Calculated properties

The Sb vacancy in cubic AlSb (charge +3, no free-carrier scattering, 1e20 defects/cm³) was studied in PBEsol (partly with r2SCAN force constants) + T-matrix and Boltzmann transport (remark: the same calculation in r2SCAN missed its lab check on dopants that give free carriers; the defect's scattering is probably a little low; a lower structure may have been missed; this charge state may not be the stable one), where its mean defect scattering rate of 0.5 THz phonons equals 1.0 ns⁻¹, its mean defect scattering rate of 1 THz phonons equals 21 ns⁻¹, its mean defect scattering rate of 1.5 THz phonons equals 160 ns⁻¹, its mean defect scattering rate of 2 THz phonons equals 120 ns⁻¹ and its mean defect scattering rate of 3 THz phonons equals 100 ns⁻¹.
Within r2SCAN + T-matrix and Boltzmann transport, a Na interstitial defect (Na<sub>i</sub>) in cubic diamond (C) (charge +1, no free-carrier scattering, 1e20 defects/cm³) (remark: this method missed its lab check on dopants that give free carriers) is found to have a mean defect scattering rate of 4 THz phonons of 1.2 ns⁻¹, a mean defect scattering rate of 6 THz phonons of 8.5 ns⁻¹, a mean defect scattering rate of 8 THz phonons of 45 ns⁻¹, a mean defect scattering rate of 12 THz phonons of 390 ns⁻¹, a mean defect scattering rate of 16 THz phonons of 160 ns⁻¹ and a mean defect scattering rate of 24 THz phonons of 250 ns⁻¹.
Within PBEsol (partly with r2SCAN force constants) + T-matrix and Boltzmann transport, Fe replacing Al (Fe<sub>Al</sub>) in α-Al<sub>2</sub>O<sub>3</sub> (R-3c, No. 167) (charge +2, 3 unpaired electrons, no free-carrier scattering, 1e20 defects/cm³) (remark: the same calculation in r2SCAN missed its lab check on dopants that give free carriers; the defect's scattering is probably a little low; leaves out scattering by the defect's spin or reorientation) is found to have a mean defect scattering rate of 2 THz phonons of 0.46 ns⁻¹, a mean defect scattering rate of 3 THz phonons of 2.7 ns⁻¹, a mean defect scattering rate of 4 THz phonons of 11 ns⁻¹, a mean defect scattering rate of 6 THz phonons of 130 ns⁻¹, a mean defect scattering rate of 8 THz phonons of 120 ns⁻¹ and a mean defect scattering rate of 12 THz phonons of 130 ns⁻¹.
Within PBEsol (partly with r2SCAN force constants) + T-matrix and Boltzmann transport, Si on B's site in zinc-blende BP (F-43m) (charge +1, no free-carrier scattering, 1e20 defects/cm³) (remark: the same calculation in r2SCAN missed its lab check on dopants that give free carriers) is found to have a mean defect scattering rate of 1.5 THz phonons of 0.024 ns⁻¹, a mean defect scattering rate of 2 THz phonons of 0.081 ns⁻¹, a mean defect scattering rate of 3 THz phonons of 0.48 ns⁻¹, a mean defect scattering rate of 4 THz phonons of 2.1 ns⁻¹, a mean defect scattering rate of 6 THz phonons of 79 ns⁻¹ and a mean defect scattering rate of 8 THz phonons of 99 ns⁻¹.
I replacing C (I<sub>C</sub>) in 3C-SiC (F-43m, No. 216) (charge +3, no free-carrier scattering, 1e20 defects/cm³) was studied in PBEsol (partly with r2SCAN force constants) + T-matrix and Boltzmann transport (remark: the same calculation in r2SCAN missed its lab check on dopants that give free carriers; the defect's scattering is probably a little low; from a small supercell, whose images affect the defect strongly), where its mean defect scattering rate of 2 THz phonons equals 2.6 ns⁻¹, its mean defect scattering rate of 3 THz phonons equals 58 ns⁻¹, its mean defect scattering rate of 4 THz phonons equals 590 ns⁻¹, its mean defect scattering rate of 6 THz phonons equals 71 ns⁻¹, its mean defect scattering rate of 8 THz phonons equals 140 ns⁻¹ and its mean defect scattering rate of 12 THz phonons equals 150 ns⁻¹.
Within PBEsol (partly with r2SCAN force constants) + T-matrix and Boltzmann transport, the Be vacancy in wurtzite BeO (P6<sub>3</sub>mc, No. 186) (charge -2, no free-carrier scattering, 1e20 defects/cm³) (remark: the same calculation in r2SCAN missed its lab check on dopants that give free carriers; the defect's scattering is probably a little low; a lower structure may have been missed; this charge state may not be the stable one) is found to have a mean defect scattering rate of 3 THz phonons of 1.1 ns⁻¹, a mean defect scattering rate of 4 THz phonons of 3.5 ns⁻¹, a mean defect scattering rate of 6 THz phonons of 22 ns⁻¹, a mean defect scattering rate of 8 THz phonons of 110 ns⁻¹, a mean defect scattering rate of 12 THz phonons of 110 ns⁻¹ and a mean defect scattering rate of 16 THz phonons of 120 ns⁻¹.
Al on B's site in BN (F-43m) (neutral, 1e20 defects/cm³) was studied in PBEsol (partly with r2SCAN force constants) + T-matrix and Boltzmann transport (remark: the same calculation in r2SCAN missed its lab check), where its mean defect scattering rate of 3 THz phonons equals 0.11 ns⁻¹, its mean defect scattering rate of 4 THz phonons equals 0.38 ns⁻¹, its mean defect scattering rate of 6 THz phonons equals 3.0 ns⁻¹, its mean defect scattering rate of 8 THz phonons equals 23 ns⁻¹, its mean defect scattering rate of 12 THz phonons equals 200 ns⁻¹ and its mean defect scattering rate of 16 THz phonons equals 100 ns⁻¹.
Within PBEsol (partly with r2SCAN force constants) + T-matrix and Boltzmann transport, a Mg interstitial defect (Mg<sub>i</sub>) in c-BAs (charge +2, no free-carrier scattering, 1e20 defects/cm³) (remark: the same calculation in r2SCAN missed its lab check on dopants that give free carriers; from a small supercell, whose images affect the defect strongly) is found to have a mean defect scattering rate of 1.5 THz phonons of 0.15 ns⁻¹, a mean defect scattering rate of 2 THz phonons of 0.53 ns⁻¹, a mean defect scattering rate of 3 THz phonons of 3.9 ns⁻¹, a mean defect scattering rate of 4 THz phonons of 27 ns⁻¹, a mean defect scattering rate of 6 THz phonons of 110 ns⁻¹ and a mean defect scattering rate of 8 THz phonons of 72 ns⁻¹.
Within HSE06 (partly with r2SCAN force constants) + T-matrix and Boltzmann transport, an Ag interstitial defect (Ag<sub>i</sub>) in diamond cubic Si (charge +1, no free-carrier scattering, 1e20 defects/cm³) (remark: the same calculation in r2SCAN missed its lab check on dopants that give free carriers) is found to have a mean defect scattering rate of 1 THz phonons of 0.72 ns⁻¹, a mean defect scattering rate of 1.5 THz phonons of 10 ns⁻¹, a mean defect scattering rate of 2 THz phonons of 520 ns⁻¹, a mean defect scattering rate of 3 THz phonons of 48 ns⁻¹, a mean defect scattering rate of 4 THz phonons of 81 ns⁻¹ and a mean defect scattering rate of 6 THz phonons of 130 ns⁻¹.
H replacing P (H<sub>P</sub>) in zinc-blende AlP (F-43m, No. 216) (charge +2, H relaxed off the site, no free-carrier scattering, 1e20 defects/cm³) was studied in HSE06 (partly with r2SCAN force constants) + T-matrix and Boltzmann transport (remark: the same calculation in r2SCAN missed its lab check on dopants that give free carriers; the defect's scattering is probably a little low), where its mean defect scattering rate of 1 THz phonons equals 0.52 ns⁻¹, its mean defect scattering rate of 1.5 THz phonons equals 3.0 ns⁻¹, its mean defect scattering rate of 2 THz phonons equals 12 ns⁻¹, its mean defect scattering rate of 3 THz phonons equals 120 ns⁻¹, its mean defect scattering rate of 4 THz phonons equals 140 ns⁻¹ and its mean defect scattering rate of 6 THz phonons equals 110 ns⁻¹.
Co replacing Al (Co<sub>Al</sub>) in zinc-blende AlAs (charge -1, 3 unpaired electrons, no free-carrier scattering, 1e20 defects/cm³) was studied in HSE06 (partly with r2SCAN force constants) + T-matrix and Boltzmann transport (remark: the same calculation in r2SCAN missed its lab check on dopants that give free carriers; the defect's scattering is probably a little low; leaves out scattering by the defect's spin or reorientation), where its mean defect scattering rate of 0.5 THz phonons equals 0.0092 ns⁻¹, its mean defect scattering rate of 1 THz phonons equals 0.17 ns⁻¹, its mean defect scattering rate of 1.5 THz phonons equals 1.2 ns⁻¹, its mean defect scattering rate of 2 THz phonons equals 7.0 ns⁻¹, its mean defect scattering rate of 3 THz phonons equals 37 ns⁻¹ and its mean defect scattering rate of 4 THz phonons equals 26 ns⁻¹.
Within HSE06 (partly with r2SCAN force constants) + T-matrix and Boltzmann transport, W on Ga's site in zinc-blende GaP (F-43m) (charge +1, 2 unpaired electrons, no free-carrier scattering, 1e20 defects/cm³) (remark: the same calculation in r2SCAN missed its lab check on dopants that give free carriers; the defect's scattering is probably a little low; leaves out scattering by the defect's spin or reorientation; from a small supercell, whose images affect the defect strongly) is found to have a mean defect scattering rate of 0.5 THz phonons of 0.029 ns⁻¹, a mean defect scattering rate of 1 THz phonons of 0.58 ns⁻¹, a mean defect scattering rate of 1.5 THz phonons of 4.7 ns⁻¹, a mean defect scattering rate of 2 THz phonons of 42 ns⁻¹ and a mean defect scattering rate of 3 THz phonons of 63 ns⁻¹.
N replacing O (N<sub>O</sub>) in corundum-type Ga<sub>2</sub>O<sub>3</sub> (charge -1, no free-carrier scattering, 1e20 defects/cm³) was studied in r2SCAN + T-matrix and Boltzmann transport (remark: this method missed its lab check on dopants that give free carriers; the defect's scattering is probably a little low), where its mean defect scattering rate of 1.5 THz phonons equals 0.11 ns⁻¹, its mean defect scattering rate of 2 THz phonons equals 0.44 ns⁻¹, its mean defect scattering rate of 3 THz phonons equals 5.4 ns⁻¹, its mean defect scattering rate of 4 THz phonons equals 28 ns⁻¹, its mean defect scattering rate of 6 THz phonons equals 21 ns⁻¹ and its mean defect scattering rate of 8 THz phonons equals 42 ns⁻¹.
Within r2SCAN + T-matrix and Boltzmann transport, Ga replacing Si (Ga<sub>Si</sub>) in β-Si<sub>3</sub>N<sub>4</sub> (charge -1, no free-carrier scattering, 1e20 defects/cm³) (remark: this method missed its lab check on dopants that give free carriers; the defect's scattering is probably a little low; this method makes the pure crystal's conductivity far too high) is found to have a mean defect scattering rate of 2 THz phonons of 0.68 ns⁻¹, a mean defect scattering rate of 3 THz phonons of 10 ns⁻¹, a mean defect scattering rate of 4 THz phonons of 36 ns⁻¹, a mean defect scattering rate of 6 THz phonons of 200 ns⁻¹, a mean defect scattering rate of 8 THz phonons of 130 ns⁻¹ and a mean defect scattering rate of 12 THz phonons of 110 ns⁻¹.
Na on In's site in ZnInGaO4 (R3m) (ordered model, charge -2, no free-carrier scattering, 1e20 defects/cm³) was studied in HSE06 (partly with r2SCAN force constants) + T-matrix and Boltzmann transport (remark: the same calculation in r2SCAN missed its lab check on dopants that give free carriers; the defect's scattering is probably a little low; the change in the bonds probably reaches beyond the atoms calculated; the real, disordered material conducts heat much less well), where its mean defect scattering rate of 0.5 THz phonons equals 0.037 ns⁻¹, its mean defect scattering rate of 1 THz phonons equals 0.51 ns⁻¹, its mean defect scattering rate of 1.5 THz phonons equals 2.2 ns⁻¹, its mean defect scattering rate of 2 THz phonons equals 5.5 ns⁻¹, its mean defect scattering rate of 3 THz phonons equals 51 ns⁻¹ and its mean defect scattering rate of 4 THz phonons equals 57 ns⁻¹.
Se on N's site in wurtzite AlN (P63mc) (charge -1, no free-carrier scattering, 1e20 defects/cm³) was studied in PBEsol (partly with r2SCAN force constants) + T-matrix and Boltzmann transport (remark: the same calculation in r2SCAN missed its lab check on dopants that give free carriers; the defect's scattering is probably a little low), where its mean defect scattering rate of 2 THz phonons equals 2.2 ns⁻¹, its mean defect scattering rate of 3 THz phonons equals 26 ns⁻¹, its mean defect scattering rate of 4 THz phonons equals 330 ns⁻¹, its mean defect scattering rate of 6 THz phonons equals 140 ns⁻¹, its mean defect scattering rate of 8 THz phonons equals 190 ns⁻¹ and its mean defect scattering rate of 12 THz phonons equals 190 ns⁻¹.
Te replacing As (Te<sub>As</sub>) in zinc-blende InAs (charge +1, no free-carrier scattering, 1e20 defects/cm³) was studied in PBEsol (partly with r2SCAN force constants) + T-matrix and Boltzmann transport (remark: the same calculation in r2SCAN missed its lab check on dopants that give free carriers; the defect's scattering is probably a little low; the host's gap nearly or wholly closes in this functional), where its mean defect scattering rate of 0.5 THz phonons equals 0.041 ns⁻¹, its mean defect scattering rate of 1 THz phonons equals 3.6 ns⁻¹, its mean defect scattering rate of 1.5 THz phonons equals 20 ns⁻¹ and its mean defect scattering rate of 2 THz phonons equals 8.2 ns⁻¹.
Within PBEsol (partly with r2SCAN force constants) + T-matrix and Boltzmann transport, a Zn interstitial defect (Zn<sub>i</sub>) in Ge-I (neutral, 1e20 defects/cm³) (remark: the same calculation in r2SCAN missed its lab check; from a small supercell, whose images affect the defect strongly; the host's gap nearly or wholly closes in this functional; sensitive to a small gap between the defect's levels) is found to have a mean defect scattering rate of 0.5 THz phonons of 0.072 ns⁻¹, a mean defect scattering rate of 1 THz phonons of 2.0 ns⁻¹, a mean defect scattering rate of 1.5 THz phonons of 110 ns⁻¹, a mean defect scattering rate of 2 THz phonons of 57 ns⁻¹, a mean defect scattering rate of 3 THz phonons of 41 ns⁻¹ and a mean defect scattering rate of 4 THz phonons of 29 ns⁻¹.
Within r2SCAN + T-matrix and Boltzmann transport, Zr replacing Zn (Zr<sub>Zn</sub>) in B4 ZnO (charge +2, no free-carrier scattering, 1e20 defects/cm³) (remark: this method missed its lab check on dopants that give free carriers; the defect's scattering is probably a little low; the change in the bonds probably reaches beyond the atoms calculated; the longest shear waves are probably too slow) is found to have a mean defect scattering rate of 0.5 THz phonons of 1.4 ns⁻¹ and a mean defect scattering rate of 1 THz phonons of 24 ns⁻¹.
Within HSE06 (partly with r2SCAN force constants) + T-matrix and Boltzmann transport, Pb replacing In (Pb<sub>In</sub>) in zinc-blende InP (charge +1, no free-carrier scattering, 1e20 defects/cm³) (remark: the same calculation in r2SCAN missed its lab check on dopants that give free carriers; the defect's scattering is probably a little low) is found to have a mean defect scattering rate of 0.5 THz phonons of 0.033 ns⁻¹, a mean defect scattering rate of 1 THz phonons of 0.90 ns⁻¹, a mean defect scattering rate of 1.5 THz phonons of 20 ns⁻¹, a mean defect scattering rate of 2 THz phonons of 38 ns⁻¹ and a mean defect scattering rate of 3 THz phonons of 15 ns⁻¹.
Sb on Mg's site in MgO (Fm-3m) (charge +1, no free-carrier scattering, 1e20 defects/cm³) was studied in HSE06 (partly with r2SCAN force constants) + T-matrix and Boltzmann transport (remark: the same calculation in r2SCAN missed its lab check on dopants that give free carriers; the defect's scattering is probably a little low), where its mean defect scattering rate of 2 THz phonons equals 2.0 ns⁻¹, its mean defect scattering rate of 3 THz phonons equals 22 ns⁻¹, its mean defect scattering rate of 4 THz phonons equals 340 ns⁻¹, its mean defect scattering rate of 6 THz phonons equals 200 ns⁻¹, its mean defect scattering rate of 8 THz phonons equals 150 ns⁻¹ and its mean defect scattering rate of 12 THz phonons equals 190 ns⁻¹.
Within HSE06 (partly with r2SCAN force constants) + T-matrix and Boltzmann transport, Cr on In's site in bixbyite In2O3 (Ia-3) (C2-symmetric In site, charge +1, 2 unpaired electrons, no free-carrier scattering, 1e20 defects/cm³) (remark: the same calculation in r2SCAN missed its lab check on dopants that give free carriers; the defect's scattering is probably a little low; leaves out scattering by the defect's spin or reorientation) is found to have a mean defect scattering rate of 0.5 THz phonons of 0.012 ns⁻¹, a mean defect scattering rate of 1 THz phonons of 0.21 ns⁻¹, a mean defect scattering rate of 1.5 THz phonons of 1.1 ns⁻¹, a mean defect scattering rate of 2 THz phonons of 3.8 ns⁻¹, a mean defect scattering rate of 3 THz phonons of 32 ns⁻¹ and a mean defect scattering rate of 4 THz phonons of 57 ns⁻¹.
Ti replacing Ga (Ti<sub>Ga</sub>) in α-GaN (charge +1, no free-carrier scattering, 1e20 defects/cm³) was studied in HSE06 (partly with r2SCAN force constants) + T-matrix and Boltzmann transport (remark: the same calculation in r2SCAN missed its lab check on dopants that give free carriers; the defect's scattering is probably a little low; from a small supercell, whose images affect the defect strongly), where its mean defect scattering rate of 1 THz phonons equals 0.026 ns⁻¹, its mean defect scattering rate of 1.5 THz phonons equals 0.13 ns⁻¹, its mean defect scattering rate of 2 THz phonons equals 0.40 ns⁻¹, its mean defect scattering rate of 3 THz phonons equals 1.7 ns⁻¹, its mean defect scattering rate of 4 THz phonons equals 4.3 ns⁻¹ and its mean defect scattering rate of 6 THz phonons equals 24 ns⁻¹.
Au replacing Si (Au<sub>Si</sub>) in zinc-blende GeSi (F-43m, No. 216) (ordered model, charge -1, no free-carrier scattering, 1e20 defects/cm³) was studied in r2SCAN + T-matrix and Boltzmann transport (remark: this method missed its lab check on dopants that give free carriers; rough, as its electronic state depends on the k-points; the real, disordered material conducts heat much less well; sensitive to a small gap between the defect's levels), where its mean defect scattering rate of 0.5 THz phonons equals 0.20 ns⁻¹, its mean defect scattering rate of 1 THz phonons equals 6.1 ns⁻¹, its mean defect scattering rate of 1.5 THz phonons equals 360 ns⁻¹, its mean defect scattering rate of 2 THz phonons equals 200 ns⁻¹, its mean defect scattering rate of 3 THz phonons equals 110 ns⁻¹ and its mean defect scattering rate of 4 THz phonons equals 92 ns⁻¹.
Within r2SCAN + T-matrix and Boltzmann transport, the Zr vacancy in baddeleyite (ZrO<sub>2</sub>) (charge -4, no free-carrier scattering, 1e20 defects/cm³) (remark: this method missed its lab check on dopants that give free carriers; the defect's scattering is probably a little low; the change in the bonds probably reaches beyond the atoms calculated; the host's anharmonic force constants fit less well than usual; a lower structure may have been missed; this charge state may not be the stable one) is found to have a mean defect scattering rate of 1.5 THz phonons of 27 ns⁻¹, a mean defect scattering rate of 2 THz phonons of 100 ns⁻¹, a mean defect scattering rate of 3 THz phonons of 250 ns⁻¹, a mean defect scattering rate of 4 THz phonons of 200 ns⁻¹, a mean defect scattering rate of 6 THz phonons of 220 ns⁻¹ and a mean defect scattering rate of 8 THz phonons of 220 ns⁻¹.